amorphous InZnO_x (In/Zn = 1/5), Zn atom (bonded to 4 O at 1.86 to 2.04 Å), quenched sample no. 5, free of defects by r2SCAN with semicore states (remark: such values missed their lab check; a learned potential made the glass) -> quadrupole coupling C_Q of ⁶⁷Zn -26.3 MHz
Ni at the fcc Cu Σ13(510)[001] STGB, substitutional at Cu site, 1.02 solute atoms/nm² by DFT-r2SCAN (remark: the solute's site lies off the boundary plane) -> shortest Ni-Cu distance 2.43 Å, Bader charge of the Ni solute -0.07 e, expansion normal to the boundary, relative to the clean one -0.01 Å
the reaction Ir(MeCp)(cod)* → Ir(cod)* + (MeCp)* on Ir(111) precovered with 5.6 NH per nm², 1.61 nm² cell, cod: 1,5-cyclooctadiene by harmonic transition-state theory on rev-vdW-DF2 (remark: this method missed its lab check on clean surfaces' barriers; the layer has a lower arrangement that the search missed; the search may have missed a lower arrangement of the layer; DFT didn't follow the whole path; may be too fast, as any rise to the separated fragments isn't counted) -> log10 of the forward rate constant in s⁻¹ (200 °C) -8.2, log10 of the forward rate constant in s⁻¹ (300 °C) -4.7, log10 of the forward rate constant in s⁻¹ (400 °C) -2.2, log10 of the reaction probability per collision from the gas (300 °C, if the layer doesn't block it) -13.8
β-Si$_3$N$_4$(0001) surface terminated with 6.0 NH$_2$ and 6.0 NH per nm², band of the Hf-N stretch of N bonded to two C and Hf (one mode per cell) at the reacting site before the step N-Hf(NH2)(NEtMe)2* + NH3 → N-Hf(NH2)2(NEtMe)* + HNEtMe (earlier: Hf(NEtMe)4 binds at N-H and loses NEtMe as HNEtMe, then NH3 replaces the grafted group's NEtMe with NH2, releasing HNEtMe), supercell cross-section 1.5 nm² by rev-vdW-DF2 (remark: such values missed their lab check in r2SCAN+rVV10; less sure, as it couples to atoms that were held) -> harmonic wavenumber 503 cm-1
α-cristobalite SiO2(101) with 4.9 single silanols per nm², band of the scissor of SiH2 bonded to Cl and O (one mode per cell) at the reacting site after the step O-SiMe3* + SiH2Cl2 → O-SiH2Cl* + SiMe3Cl (earlier: SiMe3(NMe2) binds at O-H and loses NMe2 as HNMe2), 1.6 nm² cell by rev-vdW-DF2 (remark: such values missed their lab check in r2SCAN+rVV10; the product may have lower forms) -> harmonic wavenumber 948 cm-1
the gas-phase dissociation LaCl3(py)⁻ → LaCl2(py) + Cl⁻, py: pyridine by ωB97M-V//ωB97X-D3(BJ) (remark: not checked against measurements) -> dissociation energy at 0 K 2.90 eV
elementary step *SiH$_3$N(C(CH$_3$)(NCH(CH$_3$)$_2$))(CH(CH$_3$)$_2$) → *iPr-amd + *SiH$_3$ on δ-Ni$_2$Si(100) (Ni-terminated, axes b < a < c), iPr-amd: N,N'-diisopropylacetamidinate by RPBE//rev-vdW-DF2 (remark: a lower, chelated state may have been missed; it probably has a faster way to split) -> activation barrier from the adsorbed reactant 1.21 eV
diffusion of the interstitial O along the coincidence interface of tetragonal MoSi2(110) with Si-terminated 3C-SiC(111), matched at 4:9 surface cells, rotated by 0.1°, SiC strained by -2% and -2.3% by RPBE (remark: the same calculation in r2SCAN missed its lab check; an idealized interface) -> migration barrier (along [-111]) 1.88 eV, migration barrier (in the plane, perpendicular to [-111]) 1.88 eV, migration barrier in the easiest direction minus the bulk's 1.07 eV, migration barrier in the easiest direction minus the bulk's, plus the segregation energy -2.98 eV
H$_3$O⁺-mediated Ti–O bond hydrolysis in Ti(OH)$_3$–OTi(OH)$_3$ (TiO$_2$ cluster model) in aqueous solution, 4 more waters included explicitly, 1 mol dm⁻³ etchant, proceeds by hydrolysis by PBE0-D3(BJ)/SMD//B3LYP-D4 (remark: this method missed its lab check; the change with temperature is unreliable; the metal has fewer neighbors than in many solids, so may react far more easily than its film; the metal may hold too few waters; ωB97M-V's barriers on metals are below measured ones; forms with a further bridge, which can be much lower, were left out) -> log10 of the Eyring rate per bond in s⁻¹ (80 °C, 1 mol/L of etchant) 4.4, log10 of the Eyring rate per bond in s⁻¹ (160 °C, 1 mol/L of etchant) 4.6
A-La$_2$O$_3$, Si on the La site next to a native O interstitial, charge 0, spin 1/2, about C1 symmetry, nucleus: O with 1 Si at 1.65 Å and 3 La at 2.59 to 3.15 Å, part of the defect, 2.2 Å from the atom with the most spin by r2SCAN on HSE06 geometries (remark: this charge is never the stable one; in a test radical the isotropic part was over 25% off the all-electron value) -> isotropic ¹⁷O hyperfine coupling a -85.9 MHz, axial ¹⁷O hyperfine coupling b (A∥ = a + 2b) -66.4 MHz
amorphous indium gallium zinc oxide with an atomic ratio of In:Ga:Zn = 4:2:3, O atom (bonded to 1 In, 1 Ga and 2 Zn; to 1 In, 1 Ga and 1 Zn without the defect; 2.94 Å from the defect) at an O vacancy with one H 2.2 Å away (charge -1; as H on metal; the missing O was bonded to 2 In and 2 Ga; the metals nearest to the vacant site are In at 1.5 Å, Zn at 1.7 Å, In at 2.3 Å, Ga at 2.8 Å and Ga at 3.7 Å) by DFT-r2SCAN (remark: not checked against measurements; a learned potential made the glass; metals trap two of the electrons, and in HSE06 such forms are almost never as stable as charge +1; without the cell's charged background, about 0.2 eV higher per unit of positive charge; with the core hole its sign may differ) -> initial-state O 1s binding-energy shift (relative to its element's mean in the defect-free film) 0.05 eV, initial-state O 1s binding-energy shift (relative to the same atom without the defect) 0.33 eV
an antiparallel bilayer of CdI2-type ZnBr2 in AbC AcB stacking, sites lettered from the bottom, anions in capitals by HSE06 on r2SCAN+rVV10 geometries (remark: not checked against measurements) -> mean electrostatic potential at the upper layer's atoms minus the lower's 1.7 mV
gaseous TeCl(OtBu), name: (tert-butoxo)chlorotellurium by binary-encounter-Bethe (BEB) theory on G0W0 levels//ωB97X-D3(BJ) (remark: not checked against measurements) -> total electron-impact ionization cross section at 70 eV 21.9 Å², total electron-impact ionization cross section at 100 eV 21.0 Å², total electron-impact ionization cross section at 200 eV 16.4 Å², total electron-impact ionization cross section at 500 eV 9.44 Å², total electron-impact ionization cross section at 1000 eV 5.68 Å²
H interstitial at Si$_3$N$_4$/polar GaN interfaces, amorphous Si$_3$N$_4$ side of interface 1, 2.7 Å in, GaN Ga face (0001), bonds to 1 N when q = +2, to 1 Si when q = -1 by HISS (remark: one site in one model; one charge is only metastable; the glass itself may hold the carrier; the defect moves or rebonds away from this site; the same calculation in HSE06 missed its lab check) -> transition level above valence band of GaN (+2/+1) 0.33 eV
WC in P$\bar{6}$m2, Rh on the W site, element-rich limits at μ$_i$ = μ$_i$(pure element) or where a vacancy formation energy reaches zero, other compounds neglected by PBEsol on r2SCAN geometries (remark: not checked against measurements) -> solution energy (W-rich, Rh from bulk Rh) 2.14 eV, solution energy (C-rich, Rh from bulk Rh) 1.65 eV
reaction Ni(acac)* → Ni* + acac* on Al-terminated Ni2Al3(10-11), acac: acetylacetonate by harmonic transition-state theory on RPBE//rev-vdW-DF2 (remark: the barrier may be too low, as DFT didn't follow the whole path; the barrier may be far too high, as the path may not begin at the reactant's lowest pose; an earlier saddle may be higher) -> log10 of the forward rate constant in s⁻¹ (200 °C) 6.2, log10 of the forward rate constant in s⁻¹ (300 °C) 7.5, log10 of the forward rate constant in s⁻¹ (400 °C) 8.4, log10 of the backward rate constant in s⁻¹ (300 °C, per site at unit coverages) 8.8
transition state for hydrolysis of the In-N bond of the In(NH$_2$)$_2$(NH$_3$)-NHIn(NH$_2$)$_2$(NH$_3$) cluster model of InN in water, 3 further explicit waters, in pure water, hydrolysis; at this point: In-N breaks by ωB97M-V/SMD//B3LYP-D4 -> In-N Wiberg bond order (bond to the leaving group) 0.11, intrinsic atomic orbital charge on the central In 1.46 e, intrinsic atomic orbital charge on the leaving N -1.05 e
Ge, W on a lattice site, at the measured lattice, charge 0, spin 1, about Td symmetry, nucleus: W with 4 Ge at 2.48 Å, part of the defect and with the most spin by PBEsol on HSE06 geometries -> net spin on the atom (in its Voronoi cell) 1.494 electrons
amorphous InGaO_x (In/Ga = 2/1), Ga atom (neighbours O at 1.83, 1.88, 1.89 and 1.89 Å; nearest metal Ga at 3.10 Å; 1.94 Å from the defect) at an O vacancy (charge +2; the missing O was bonded to 2 In and 1 Ga; nearest metals Ga at 1.9 Å, In at 2.5 Å, In at 2.8 Å, In at 3.2 Å and In at 3.6 Å) by LAK on r2SCAN geometries (remark: such values missed their lab check; a learned potential made the glass; includes a lasting rearrangement of the glass) -> quadrupole coupling C_Q of ⁷¹Ga 25.2 MHz, field-gradient asymmetry η 0.30
Mo at the Σ11 (113)[1-10] symmetric tilt grain boundary in fcc Rh, substituting for Rh, 8.35 solute atoms per nm² by LAK + Landauer transport (remark: the same calculation in r2SCAN missed its lab check on pure metals' clean boundaries; the solute hardly binds there; the solute's site lies off the boundary plane; may not be converged) -> specific resistance added to the clean boundary's 0.313 fΩ m², specific resistance 0.499 fΩ m², mean electron reflection probability 54.3 %, Landauer conductance per area 1.089 ×10¹⁵ S/m²
amorphous InGaO_x (In/Ga = 1/5), O atom (bonded to 1 In and 2 Ga; 3.88 Å from the defect) at an O vacancy holding one H (charge -1; as H on metal; the missing O was bonded to 1 In and 2 Ga; nearest metals Ga at 1.7 Å, In at 1.8 Å, Ga at 2.2 Å, Ga at 3.2 Å and Ga at 3.3 Å) by HSE06 on r2SCAN geometries (remark: such values missed their lab check; a learned potential made the glass; metals trap two of the electrons, and in HSE06 such forms are almost never as stable as charge +1) -> quadrupole coupling C_Q of ¹⁷O 6.13 MHz
TiSi$_2$O$_6$ in the amorphous state, one triplet O2 molecule, at one cell's bottleneck, in a ring of 1 Ti, 7 Si and 8 O atoms, centred 1.69 Å from the nearest atom of the undisturbed glass, closest contact O to O 2.51 Å by r2SCAN on r2SCAN+rVV10 geometries (remark: not checked against measurements; a learned potential made the glass; the search can miss sites where the gas takes an electron or reacts) -> barrier to permeation (highest point of the easiest path through the glass, relative to the free gas) 0.85 eV, barrier to diffusion (highest point of the easiest path through the glass, relative to the lowest site) 0.96 eV
gas-phase dissociative ionization e⁻ + Si(NMe2)(OMe)2 → Si(OMe)2 + NMe2⁺ (rearranged) + 2 e⁻ by CCSD(T)//ωB97X-D3(BJ) (remark: not checked against measurements) -> thermochemical threshold energy at 0 K 7.69 eV
amorphous Al$_2$O$_3$ with no surface termination, one impact of a neutral 25 eV Ar atom, impinging along the normal 0.1 Å from the top atom (O), path 0.10 Å from O at the top and 1.49 Å from Al sunk 0.5 Å below the top, 0 K substrate by r2SCAN molecular dynamics (remark: one trajectory, not a mean; a learned potential made the glass) -> greatest depth of the Ar (below the host's highest atom, negative above it) 0.07 Å, closest approach of the projectile to any Al atom 2.00 Å, closest approach of the projectile to any O atom 1.62 Å